First-principles data

H atom transfer from adsorbed CH2OH to the Si-terminated TaSi2(10-12) surface, leaving HCHO* was studied in rev-vdW-DF2 (remark: this method missed its lab check), where its activation barrier from the adsorbed reactant equals 0.75 eV.